formula	space group	system	theory	remark	result
full-Heusler Co₂MnSn	-	(111)-oriented surface, outermost layer Co, subsurface Sn	DFT-r2SCAN	-	work function φ 3.9 eV
m-zirconia	-	N dopant on an O site complexed with a Ta dopant on a Zr site	DFT-HSE06	N_O–Ta_Zr(+6) may not be converged	metastable (+7/+6) transition level above the valence band 0.20 eV; metastable (+7/+6) transition level below the conduction band 5.00 eV
huanzalaite (magnesium tungstate)	-	O vacancy hopping, ion charge: -2, path: the easiest	r2SCAN on a learned potential's paths	-	migration energy 1.26 eV
Ge4Se9	Pca21	Ge vacancy, site 4a at 0.17 0.81 0.92	DFT-HSE06	-	(0/-2) transition level above the valence band 1.77 eV; (0/-2) transition level below the conduction band 0.58 eV
TiV₂C₂	Immm	(103)-oriented surface, outermost layer V, subsurface TiC₂	DFT-r2SCAN	-	surface formation energy 2.3 J/m²
wurtzite aluminum nitride	P6₃mc	Ruᵢ diffusion, charge state +2	DFT-r2SCAN	-	migration energy in the (0 0 1) plane 3.28 eV; upper limit on E_mig for 3D diffusion 3.80 eV
V₅SiB₂ T2 phase	-	(101)-oriented surface, outermost layer half a plane of V, subsurface V and B	DFT-r2SCAN	-	outward relaxation of surface V atoms relative to the slab center -0.14 Å
NbSbO₅	C2/c	random alloy	DFT-r2SCAN	-	ΔH_mix -13.1 meV atom⁻¹; symmetric Margules parameter W -0.184 eV per shared site; density 5.93 g/cm^3; (V − V_Vegard)/V_Vegard -0.1 %
m-hafnium oxide	-	Al dopant on a Hf site complexed with a Sc dopant on a Hf site	DFT-HSE06	the host may rearrange around Al_Hf–Sc_Hf(0)	complex binding energy for (Al_Hf-Sc_Hf)× from Al_Hf× + Sc_Hf× (positive means attraction) 1.64 eV
YScSe₃	C2/m	Sc-on-Y antisite defect, in the growth that favours it most	r2SCAN+rVV10 with HSE06 band edges	-	E_form (EF at midgap) -0.02 eV
CdBeTe₂	I4̄2d	H interstitial	r2SCAN+rVV10 with HSE06 band edges	-	(+1/-1) transition level above the valence band 0.92 eV; (+1/-1) transition level below the conduction band 1.81 eV
wurtzite beryllium telluride	P6₃mc	Ga dopant on a Be site	r2SCAN with HSE06 band edges	-	number of unpaired electrons per defect of charge +1 0.00; number of unpaired electrons per defect of charge 0 1; number of unpaired electrons per defect of charge -1 0.00
LaNiPdSi₂	I4̄m2	(001)-oriented surface, outermost layer half a plane of La, subsurface Si	DFT-r2SCAN	-	average surface energy of the two slab faces 1.51 J/m²; half the trace of the mean surface stress tensor (tensile positive) 1.4 N/m
Ho₂CuGe₆	Amm2	(001)-oriented surface, outermost layer Ho, subsurface Ge	DFT-r2SCAN	-	work function φ 2.5 eV
Sr2ZnP2	Cmc21	Zn on P's site, site 4a at 0 0.17 0.72	r2SCAN+rVV10 with HSE06 band edges	further charges may be stable	(+3/+1) transition level above the valence band 0.26 eV; (+3/+1) transition level below the conduction band 1.29 eV; (+1/0) donor level above the valence band 0.63 eV; donor ionization energy (+1/0) 0.91 eV; acceptor ionization energy (0/-1) 0.95 eV; (0/-1) acceptor level below the conduction band 0.60 eV
V₃Fe	Pm3̄n	(110)-oriented surface, outermost layer V, subsurface V and Fe	DFT-r2SCAN	-	work function φ 4.2 eV
EuPdCd	Pnma	(001) surface, ending in Eu over Pd	DFT-r2SCAN	-	work function φ 2.7 eV
calcium magnesium pyrophosphate (CaMgP₂O₇)	P1̄	Ca-site vacancy	r2SCAN with HSE06 band edges	-	zero-phonon line energy E_ZPL for capture of an electron by the defect with charge -1 4.83 eV; relaxation energy for electron capture in charge state -1 1.58 eV; mean phonon energy Eph for capture of an electron by the -1 charge state 85 meV; lower limit of the Huang-Rhys parameter for electron capture at q = -1 18.6; classical barrier for nonradiative electron capture in the -1 charge state 1.67 eV; emission peak energy for radiative electron capture in charge state -1 3.25 eV
stibioclaudetite (SbAsO₃)	-	Te dopant on a Sb site	r2SCAN+rVV10 with HSE06 band edges	-	zero-phonon line energy E_ZPL for capture of a hole by the defect with charge -1 2.75 eV; lattice relaxation energy for hole capture by the -1 charge state 0.94 eV; avg. phonon energy (h⁺ capture at q = -1) 45 meV; S (Huang–Rhys, lower bound) for h⁺ capture at q = -1 20.9; classical barrier for nonradiative hole capture in charge state -1 0.86 eV; emission peak energy for radiative hole capture in charge state -1 1.80 eV
Ba₂BiAlS₅	Cmc2₁	(010)-oriented surface, outermost layer S, subsurface S	r2SCAN+rVV10	-	filled surface-state level above Ev 0.53 eV; surface LUMO depth below the bulk conduction band minimum 0.16 eV; azimuthally averaged tensile surface stress -0.3 N/m
MnCo3Ga4	P4/mmm	(100) surface, ending in 4 Ga over MnCo3	DFT-r2SCAN	-	work function φ 4.0 eV
BaBiO(BO₃)	Pnma	(101)-oriented surface, outermost layer 2 O, subsurface O	DFT-r2SCAN	-	filled surface-state level above Ev 0.30 eV; azimuthally averaged tensile surface stress 0.4 N/m
GdPd₂Ge₂	I4/mmm	(001)-oriented surface, outermost layer half a plane of Gd, subsurface Ge	DFT-r2SCAN	-	work function φ 3.1 eV
CdSTe (Te fraction 0.5)	P6₃mc	random alloy	r2SCAN+rVV10	-	ΔH_mix 29.9 meV atom⁻¹; symmetric Margules parameter W 0.239 eV per shared site; density 5.42 g/cm^3; (V − V_Vegard)/V_Vegard -0.5 %